DFT results

Q: What does PET-OMat-S (machine-learned potential) give for the Au-Ag-Ga compound Au2AgGa2 [P-3m1, no. 164]?
A: The formation energy is -0.17 eV/atom.

Q: What does r²SCAN give for the Au-Ag compound Au5Ag [P4/mmm, no. 123]?
A: The formation energy is -0.03 eV/atom.